| crystal | system | theory | remark | infrared intensity lost (per cell, as that of one line of the same height) [km/mol] |
|---|---|---|---|---|
| α-cristobalite SiO₂(101) surface with 4.9 single silanol groups per nm² | loss peak (mostly the O-H stretch of hydrogen-bonded OH bonded to Hf and Si) in the infrared difference spectrum (after less before, reacting groups only, field normal to the surface, 20 cm-1 line width) of the step O-HfI3* + NH3 → O-HfI2(NH2)* + HI (earlier: HfI4 binds at O-H and loses I as HI), cell area 1.6 nm² | r2SCAN+rVV10 | not checked against measurements; the product may have lower forms | 2.0 |